First-principles data

When Cd<sub>4</sub>S<sub>2</sub>SeTe (P3m1, #156) (uniaxial strain ∥ [0001]: -3%, transverse dimensions constant) is calculated with Stillinger-Weber (force field), the strain energy per atom is 8.197 meV/atom and the uniaxial stress (+ tensile, − compressive) is -3.215 GPa. When FrCrS2 (R-3m) is calculated with hybrid DFT (HSE06), the volume per atom is 24 Å³/atom.